Relaxed structures from a DFT study of Ru(cyclo[CCHCHCHCH])Cp adsorbed on Al/Ru-terminated RuAl(110)

They can include metastable forms and reference structures, such as a clean host or a free molecule. Learned potentials proposed many of the starting structures, and made any amorphous part.

A slab (Al56C10H9Ru57), relaxed in rev-vdW-DF2 with the first 56 atoms held:
132
Lattice="14.6617 0 0 -4.8872 12.0953 0 0 0 25" pbc="T T F"
Al 3.665 0 6
Al 10.996 0 6
Ru 1.222 0.864 6
Ru 8.553 0.864 6
Al 6.109 1.728 6
Al 13.44 1.728 6
Ru 3.665 2.592 6
Ru 10.996 2.592 6
Al 1.222 3.456 6
Al 8.553 3.456 6
Ru -1.222 4.32 6
Ru 6.109 4.32 6
Al 3.665 5.184 6
Al 10.996 5.184 6
Ru 1.222 6.048 6
Ru 8.553 6.048 6
Al -1.222 6.912 6
Al 6.109 6.912 6
Ru 3.665 7.776 6
Ru 10.996 7.776 6
Al 1.222 8.639 6
Al 8.553 8.639 6
Ru -1.222 9.503 6
Ru 6.109 9.503 6
Al -3.665 10.367 6
Al 3.665 10.367 6
Ru 1.222 11.231 6
Ru 8.553 11.231 6
Al 0 0 8.116
Al 7.331 0 8.116
Ru 4.887 0.864 8.116
Ru 12.218 0.864 8.116
Al 2.444 1.728 8.116
Al 9.774 1.728 8.116
Ru 0 2.592 8.116
Ru 7.331 2.592 8.116
Al 4.887 3.456 8.116
Al 12.218 3.456 8.116
Ru 2.444 4.32 8.116
Ru 9.774 4.32 8.116
Al 0 5.184 8.116
Al 7.331 5.184 8.116
Ru -2.444 6.048 8.116
Ru 4.887 6.048 8.116
Al 2.444 6.912 8.116
Al 9.774 6.912 8.116
Ru 0 7.776 8.116
Ru 7.331 7.776 8.116
Al -2.444 8.639 8.116
Al 4.887 8.639 8.116
Ru 2.444 9.503 8.116
Ru 9.774 9.503 8.116
Al 0 10.367 8.116
Al 7.331 10.367 8.116
Ru -2.444 11.231 8.116
Ru 4.887 11.231 8.116
Ru 1.224 0.861 10.208
Ru 8.554 0.859 10.227
Al 6.105 1.722 10.198
Al 13.447 1.737 10.209
Ru 3.664 2.589 10.207
Ru 11.005 2.589 10.209
Al 1.22 3.454 10.209
Al 8.563 3.459 10.199
Ru -1.221 4.32 10.212
Ru 6.113 4.321 10.206
Al 3.666 5.18 10.198
Al 10.998 5.183 10.215
Ru 1.217 6.046 10.218
Ru 8.557 6.054 10.208
Al -1.23 6.907 10.186
Al 6.113 6.913 10.195
Ru 3.658 7.776 10.224
Ru 10.992 7.774 10.201
Al 1.211 8.619 10.225
Al 8.558 8.654 10.192
Ru -1.219 9.499 10.236
Ru 6.111 9.52 10.233
Al -3.673 10.362 10.204
Al 3.68 10.373 10.241
Ru 1.229 11.194 10.238
Ru 8.552 11.25 10.201
Al -1.215 12.089 10.204
Al 6.085 12.092 10.256
Al 14.643 0.01 12.345
Al 7.279 0.059 12.255
Ru 4.846 0.915 12.297
Ru 12.243 0.905 12.306
Al 9.784 1.73 12.324
Ru -0.008 2.611 12.313
Ru 7.321 2.633 12.284
Al 4.884 3.466 12.345
Ru 2.452 4.318 12.302
Ru 9.773 4.311 12.307
Al 0.022 5.196 12.347
Al 7.354 5.202 12.342
Ru 4.915 6.021 12.285
Ru -2.399 6.072 12.303
Al 2.431 6.867 12.33
Al 9.823 6.892 12.343
Ru 7.384 7.771 12.279
Al 4.935 8.59 12.262
Al -2.484 8.653 12.312
Ru 9.742 9.506 12.305
Al 7.319 10.419 12.298
Ru -2.486 11.266 12.29
Al 2.409 1.746 12.35
Al 12.213 3.489 12.351
Ru -0.025 7.801 12.366
Ru 2.482 9.415 12.428
Al -0.041 10.446 12.37
Ru 4.821 11.249 12.539
C 3.901 9.114 14.333
Ru 0.872 9.163 14.433
C 2.748 10.004 14.372
C 5.131 9.954 14.425
C 3.319 11.374 14.464
H 7.603 0.155 14.728
H 6.091 9.536 14.739
C 4.74 11.315 14.686
H 3.874 8.111 14.766
H -1.535 7.536 15.238
H -1.78 10.24 15.162
H 5.36 12.073 15.162
C -0.826 8.258 15.633
C -0.946 9.68 15.582
C 0.209 10.253 16.222
C 0.42 7.947 16.26
H 0.819 6.947 16.415
H 0.396 11.314 16.36
C 1.043 9.174 16.653
H 1.998 9.265 17.164

A slab (Al56C10H9Ru57), relaxed in rev-vdW-DF2 with the first 56 atoms held:
132
Lattice="14.6617 0 0 -4.8872 12.0953 0 0 0 25" pbc="T T F"
Al 3.665 0 6
Al 10.996 0 6
Ru 1.222 0.864 6
Ru 8.553 0.864 6
Al 6.109 1.728 6
Al 13.44 1.728 6
Ru 3.665 2.592 6
Ru 10.996 2.592 6
Al 1.222 3.456 6
Al 8.553 3.456 6
Ru -1.222 4.32 6
Ru 6.109 4.32 6
Al 3.665 5.184 6
Al 10.996 5.184 6
Ru 1.222 6.048 6
Ru 8.553 6.048 6
Al -1.222 6.912 6
Al 6.109 6.912 6
Ru 3.665 7.776 6
Ru 10.996 7.776 6
Al 1.222 8.639 6
Al 8.553 8.639 6
Ru -1.222 9.503 6
Ru 6.109 9.503 6
Al -3.665 10.367 6
Al 3.665 10.367 6
Ru 1.222 11.231 6
Ru 8.553 11.231 6
Al 0 0 8.116
Al 7.331 0 8.116
Ru 4.887 0.864 8.116
Ru 12.218 0.864 8.116
Al 2.444 1.728 8.116
Al 9.774 1.728 8.116
Ru 0 2.592 8.116
Ru 7.331 2.592 8.116
Al 4.887 3.456 8.116
Al 12.218 3.456 8.116
Ru 2.444 4.32 8.116
Ru 9.774 4.32 8.116
Al 0 5.184 8.116
Al 7.331 5.184 8.116
Ru -2.444 6.048 8.116
Ru 4.887 6.048 8.116
Al 2.444 6.912 8.116
Al 9.774 6.912 8.116
Ru 0 7.776 8.116
Ru 7.331 7.776 8.116
Al -2.444 8.639 8.116
Al 4.887 8.639 8.116
Ru 2.444 9.503 8.116
Ru 9.774 9.503 8.116
Al 0 10.367 8.116
Al 7.331 10.367 8.116
Ru -2.444 11.231 8.116
Ru 4.887 11.231 8.116
Al 3.666 0.003 10.214
Al 10.994 0.003 10.202
Ru 1.223 0.864 10.206
Ru 8.548 0.869 10.204
Al 6.095 1.717 10.202
Al 13.446 1.73 10.209
Ru 3.66 2.595 10.203
Ru 11.001 2.592 10.206
Al 1.225 3.456 10.224
Al 8.561 3.464 10.194
Ru -1.218 4.32 10.207
Ru 6.093 4.321 10.241
Al 11.002 5.185 10.203
Ru 1.224 6.039 10.203
Ru 8.56 6.081 10.226
Al -1.216 6.914 10.207
Al 6.066 6.881 10.185
Ru 3.661 7.759 10.242
Ru 10.994 7.767 10.246
Al 1.209 8.628 10.195
Al 8.599 8.672 10.194
Ru -1.225 9.503 10.206
Ru 6.141 9.502 10.228
Al -3.661 10.371 10.189
Al 3.67 10.372 10.195
Ru 1.219 11.223 10.204
Ru 8.543 11.232 10.242
Al 3.673 5.189 10.264
Al 7.401 5.095 12.219
Ru 7.315 7.769 12.238
Al 4.819 8.733 12.222
Al 14.651 0.007 12.339
Ru 4.888 0.874 12.314
Ru 12.217 0.865 12.301
Al 2.449 1.717 12.343
Al 9.794 1.742 12.348
Ru 7.348 2.539 12.278
Ru 0.01 2.587 12.312
Al 4.876 3.45 12.309
Al 12.25 3.453 12.344
Ru 2.443 4.306 12.329
Ru 9.817 4.305 12.291
Al 0.01 5.182 12.34
Ru -2.433 6.046 12.303
Al 2.432 6.881 12.307
Ru 0.01 7.779 12.308
Al -2.431 8.644 12.339
Ru 2.379 9.513 12.279
Al -0.055 10.387 12.341
Ru -2.486 11.224 12.301
Ru 4.871 11.271 12.292
Al 2.424 12.072 12.341
Al 9.779 6.897 12.448
Ru 9.764 9.495 12.364
Al 7.315 10.374 12.452
Ru 4.977 6.112 12.763
C 6.637 7.277 14.216
C 6.53 5.816 14.428
C 5.226 7.677 14.422
Ru 8.39 8.483 14.383
H 7.406 5.159 14.517
H 4.909 8.726 14.511
C 5.218 5.414 14.858
C 4.399 6.583 14.855
H 4.937 4.428 15.225
H 3.376 6.657 15.22
H -4.179 10.433 15.229
H 10.978 7.802 15.612
C 9.787 9.706 15.64
C 10.046 8.316 15.837
C 8.437 9.967 16.041
H 7.932 10.928 15.988
C 8.863 7.715 16.389
C 7.874 8.743 16.523
H 8.75 6.67 16.665
H 6.863 8.616 16.901

A slab (Al56C10H9Ru57), relaxed in rev-vdW-DF2 with the first 56 atoms held:
132
Lattice="14.6617 0 0 -4.8872 12.0953 0 0 0 25" pbc="T T F"
Al 3.665 0 6
Al 10.996 0 6
Ru 1.222 0.864 6
Ru 8.553 0.864 6
Al 6.109 1.728 6
Al 13.44 1.728 6
Ru 3.665 2.592 6
Ru 10.996 2.592 6
Al 1.222 3.456 6
Al 8.553 3.456 6
Ru -1.222 4.32 6
Ru 6.109 4.32 6
Al 3.665 5.184 6
Al 10.996 5.184 6
Ru 1.222 6.048 6
Ru 8.553 6.048 6
Al -1.222 6.912 6
Al 6.109 6.912 6
Ru 3.665 7.776 6
Ru 10.996 7.776 6
Al 1.222 8.639 6
Al 8.553 8.639 6
Ru -1.222 9.503 6
Ru 6.109 9.503 6
Al -3.665 10.367 6
Al 3.665 10.367 6
Ru 1.222 11.231 6
Ru 8.553 11.231 6
Al 0 0 8.116
Al 7.331 0 8.116
Ru 4.887 0.864 8.116
Ru 12.218 0.864 8.116
Al 2.444 1.728 8.116
Al 9.774 1.728 8.116
Ru 0 2.592 8.116
Ru 7.331 2.592 8.116
Al 4.887 3.456 8.116
Al 12.218 3.456 8.116
Ru 2.444 4.32 8.116
Ru 9.774 4.32 8.116
Al 0 5.184 8.116
Al 7.331 5.184 8.116
Ru -2.444 6.048 8.116
Ru 4.887 6.048 8.116
Al 2.444 6.912 8.116
Al 9.774 6.912 8.116
Ru 0 7.776 8.116
Ru 7.331 7.776 8.116
Al -2.444 8.639 8.116
Al 4.887 8.639 8.116
Ru 2.444 9.503 8.116
Ru 9.774 9.503 8.116
Al 0 10.367 8.116
Al 7.331 10.367 8.116
Ru -2.444 11.231 8.116
Ru 4.887 11.231 8.116
Ru 1.222 0.864 10.213
Ru 8.555 0.857 10.215
Al 6.127 1.731 10.224
Al 13.447 1.733 10.192
Ru 3.666 2.574 10.211
Ru 11.003 2.588 10.217
Al 1.226 3.455 10.22
Ru -1.222 4.326 10.214
Ru 6.099 4.324 10.229
Al 3.65 5.173 10.184
Al 10.99 5.169 10.223
Ru 1.222 6.046 10.209
Ru 8.554 6.058 10.227
Al -1.208 6.916 10.19
Al 6.103 6.921 10.245
Ru 3.671 7.774 10.214
Ru 11.012 7.77 10.21
Al 1.222 8.637 10.216
Al 8.566 8.651 10.182
Ru -1.223 9.503 10.213
Ru 6.107 9.495 10.215
Al -3.668 10.363 10.22
Al 3.656 10.367 10.188
Ru 1.214 11.233 10.213
Ru 8.556 11.236 10.208
Al -1.232 12.085 10.193
Al 6.115 12.089 10.205
Al 8.557 3.45 10.278
Al 7.307 5.225 12.229
Al 7.3 0.031 12.336
Ru 4.837 0.836 12.284
Ru 12.254 0.881 12.292
Al 9.803 1.687 12.304
Ru -0.027 2.564 12.302
Al 4.918 3.413 12.319
Al 12.214 3.49 12.334
Ru 2.497 4.337 12.307
Al 0.044 5.15 12.346
Ru -2.386 6.083 12.282
Al 9.812 6.863 12.318
Al 2.397 6.951 12.325
Ru -0.031 7.762 12.311
Al 4.893 8.621 12.313
Ru 2.473 9.535 12.301
Ru 9.736 9.457 12.306
Al 0.016 10.34 12.348
Al 7.309 10.42 12.324
Ru -2.421 11.242 12.307
Ru 4.856 11.205 12.287
Al -4.864 12.048 12.347
Al 2.417 1.754 12.353
Ru 4.806 6.026 12.387
Ru 7.378 7.845 12.383
Al -2.472 8.67 12.351
Ru 7.368 2.569 12.457
Ru 9.791 4.274 12.454
C 7.568 4.85 14.306
Ru 6.388 6.505 14.302
C 7.109 3.456 14.472
C 9.037 4.828 14.467
C 8.258 2.6 14.55
C 9.47 3.463 14.55
H 6.129 3.217 14.885
H 9.583 5.677 14.879
H 8.258 1.626 15.04
H 10.391 3.147 15.04
H 5.796 9.328 15.224
H 3.755 7.551 15.343
C 5.854 8.312 15.607
C 4.776 7.374 15.673
C 7.017 7.697 16.175
C 5.268 6.175 16.276
H 7.999 8.152 16.268
H 4.694 5.272 16.464
C 6.65 6.382 16.578
H 7.315 5.649 17.027

A slab (Al56C10H9Ru57), relaxed in rev-vdW-DF2 with the first 56 atoms held:
132
Lattice="14.6617 0 0 -4.8872 12.0953 0 0 0 25" pbc="T T F"
Al 3.665 0 6
Al 10.996 0 6
Ru 1.222 0.864 6
Ru 8.553 0.864 6
Al 6.109 1.728 6
Al 13.44 1.728 6
Ru 3.665 2.592 6
Ru 10.996 2.592 6
Al 1.222 3.456 6
Al 8.553 3.456 6
Ru -1.222 4.32 6
Ru 6.109 4.32 6
Al 3.665 5.184 6
Al 10.996 5.184 6
Ru 1.222 6.048 6
Ru 8.553 6.048 6
Al -1.222 6.912 6
Al 6.109 6.912 6
Ru 3.665 7.776 6
Ru 10.996 7.776 6
Al 1.222 8.639 6
Al 8.553 8.639 6
Ru -1.222 9.503 6
Ru 6.109 9.503 6
Al -3.665 10.367 6
Al 3.665 10.367 6
Ru 1.222 11.231 6
Ru 8.553 11.231 6
Al 0 0 8.116
Al 7.331 0 8.116
Ru 4.887 0.864 8.116
Ru 12.218 0.864 8.116
Al 2.444 1.728 8.116
Al 9.774 1.728 8.116
Ru 0 2.592 8.116
Ru 7.331 2.592 8.116
Al 4.887 3.456 8.116
Al 12.218 3.456 8.116
Ru 2.444 4.32 8.116
Ru 9.774 4.32 8.116
Al 0 5.184 8.116
Al 7.331 5.184 8.116
Ru -2.444 6.048 8.116
Ru 4.887 6.048 8.116
Al 2.444 6.912 8.116
Al 9.774 6.912 8.116
Ru 0 7.776 8.116
Ru 7.331 7.776 8.116
Al -2.444 8.639 8.116
Al 4.887 8.639 8.116
Ru 2.444 9.503 8.116
Ru 9.774 9.503 8.116
Al 0 10.367 8.116
Al 7.331 10.367 8.116
Ru -2.444 11.231 8.116
Ru 4.887 11.231 8.116
Al 3.669 0.009 10.201
Ru 1.22 0.864 10.215
Ru 8.552 0.871 10.206
Al 6.1 1.722 10.197
Al 13.432 1.719 10.197
Ru 3.648 2.597 10.226
Ru 10.992 2.587 10.205
Al 1.226 3.462 10.213
Al 8.557 3.467 10.201
Ru -1.238 4.307 10.188
Ru 6.107 4.321 10.232
Al 10.996 5.187 10.225
Ru 1.218 6.051 10.218
Ru 8.556 6.062 10.198
Al -1.213 6.924 10.229
Al 6.096 6.893 10.248
Ru 3.674 7.763 10.239
Ru 11.002 7.773 10.207
Al 1.202 8.639 10.218
Al 8.569 8.646 10.205
Ru -1.228 9.518 10.199
Ru 6.128 9.501 10.198
Al -3.67 10.368 10.208
Al 3.677 10.368 10.206
Ru 1.228 11.229 10.207
Ru 8.553 11.231 10.208
Al 6.107 12.091 10.212
Al 3.661 5.176 10.285
Al -0.047 5.053 12.245
Al 7.353 -0.001 12.336
Ru 4.908 0.827 12.3
Ru 12.227 0.866 12.305
Al 9.795 1.712 12.346
Ru 0.006 2.518 12.278
Ru 7.351 2.569 12.281
Al 4.886 3.409 12.273
Al 12.213 3.458 12.316
Ru 9.771 4.298 12.309
Al 7.376 5.197 12.291
Ru -2.436 6.077 12.32
Al 2.442 6.943 12.26
Al 9.8 6.887 12.339
Ru 7.386 7.809 12.292
Al 4.921 8.649 12.286
Al -2.412 8.66 12.312
Ru 2.427 9.541 12.286
Ru 9.796 9.488 12.311
Al -0.027 10.329 12.33
Al 7.343 10.377 12.344
Ru 4.896 11.217 12.306
Ru -2.439 11.255 12.295
Al 9.77 12.056 12.347
Al 2.467 1.748 12.353
Ru 0.048 7.736 12.42
Ru 2.446 4.37 12.513
Ru 4.948 6.023 12.538
C 2.818 5.755 14.266
Ru 0.834 6.158 14.288
C 3.448 4.439 14.44
C 3.917 6.76 14.39
C 4.915 4.697 14.489
H 3.709 7.806 14.629
C 5.159 6.099 14.678
H 5.644 3.935 14.784
H -2.201 5.885 14.768
H 3.004 3.66 15.068
H 6.053 6.553 15.103
C -1.227 5.958 15.268
H -0.633 3.795 15.49
H -0.972 8.169 15.566
C -0.415 4.843 15.68
C -0.593 7.159 15.699
C 0.694 5.357 16.4
C 0.609 6.79 16.397
H 1.495 4.769 16.84
H 1.304 7.475 16.876
